DFT results

AM05 predicts that Ga2SbAs (space group P-6m2) has a DOS within ~0.4 eV of E_F of 0.417 states/eV per atom.
DFT-PBEsol predicts that SrCa5Pt3Li3 (space group Cm) (P = 1 GPa) (remark: doubtful: the average over energy may be far from the value at the Fermi level itself, and can even change the other way) has a DOS within ~0.4 eV of E_F of 0.549 states/eV per atom.
DFT-r2SCAN predicts that Ca2In (space group Pnma) (+2% biaxial strain parallel to (001), zero out-of-plane strain) has a DOS within ~0.4 eV of E_F of 0.736 states/eV per atom, an elastic strain energy of 5.051 meV atom⁻¹ and an avg. in-plane stress (+ = tension) of 1.308 GPa.
DFT-r2SCAN predicts that Gd2Mn2O7 (space group C2/m) (-2.4% strain applied along the [100] axis) has a DOS within ~0.4 eV of E_F of 0.215 states/eV per atom, a spin polarization around the Fermi energy of 100 %, a highest spin moment of any atom of 6.779 μ_B, an elastic strain energy of 3.299 meV atom⁻¹ and a uniaxial normal stress (compression negative) of -2.904 GPa.
In experiments on unstrained MnCoSi (TiNiSi type, Pnma), the ordered moment is 2.6 μB (for Mn). LAK predicts that orthorhombic MnCoSi (space group Pnma) (+2% strain applied along the [010] axis) has a DOS within ~0.4 eV of E_F of 0.238 states/eV per atom, a spin polarization around the Fermi energy of 27.13 % and a highest spin moment of any atom of 3.476 μ_B.
r2SCAN+D3(BJ) predicts that Mo3ZrS7Te (space group Pm) has a DOS within ~0.4 eV of E_F of 0.305 states/eV per atom.
DFT-r2SCAN gives Hf8Ru3Ni (space group P4/mmm) a DOS within ~0.4 eV of E_F of 0.910 states/eV per atom, a G_Hill of 70.62 GPa, an E_Hill of 183.3 GPa, an elastic stiffness constant C11 of 287.5 GPa, an elastic stiffness constant C12 of 81.24 GPa and an elastic stiffness constant C13 of 101.8 GPa.
DFT-r2SCAN gives In3TeSeS2 (space group P1) a DOS within ~0.4 eV of E_F of 0.206 states/eV per atom and a ΔE relative to the P-1 ordered structure (80% unlike pairs) of 1.680 meV atom⁻¹.
DFT-PBEsol gives VCo5Ga6 (space group Immm) (ε_biax = +2% in the (010) plane) a DOS within ~0.4 eV of E_F of 0.672 states/eV per atom, a spin polarization around the Fermi energy of 6.50 %, a highest spin moment of any atom of 1.545 μ_B and an avg. in-plane stress (+ = tension) of 3.495 GPa.
r2SCAN+D3(BJ) predicts that MoNbS4 (space group Pmmn) (on the lattice of MoReS4) has a DOS within ~0.4 eV of E_F of 0.495 states/eV per atom, a G_Hill of 34.37 GPa, an E_Hill of 87.82 GPa and a Hill-averaged Poisson ratio of 0.277.
DFT-PBEsol gives In8AlGaP6Bi4 (space group C2) (at the lattice parameters of In8AlGaP6Sb4) a DOS within ~0.4 eV of E_F of 0.089 states/eV per atom.
DFT-HSE06 predicts that Hf4AlC3 (space group P63/mmc) has a DOS within ~0.4 eV of E_F of 0.171 states/eV per atom.
rVV10 predicts that TiTa2NbS8 (space group P2/m) has a DOS within ~0.4 eV of E_F of 0.515 states/eV per atom.
r2SCAN+SOC gives Sn2GeTeSe3 (space group P1) (P1 ordered phase, 46% dissimilar pairs) a DOS within ~0.4 eV of E_F of 0.327 states/eV per atom.
DFT-PBEsol gives Sn2CrTe2F2 (space group P-4m2) (ε_biax = +1.5% in the (001) plane) (remark: not the ground state) a DOS within ~0.4 eV of E_F of 0.562 states/eV per atom, a highest spin moment of any atom of 3.406 μ_B, an elastic strain energy of 1.871 meV atom⁻¹ and an avg. in-plane stress (+ = tension) of 0.818 GPa.
DFT-r2SCAN predicts that SrMn2N3 (space group Cmcm) (-2.25% biaxial strain parallel to (010), zero out-of-plane strain) has a DOS within ~0.4 eV of E_F of 0.585 states/eV per atom, an elastic strain energy of 7.313 meV atom⁻¹ and an avg. in-plane stress (+ = tension) of -2.975 GPa.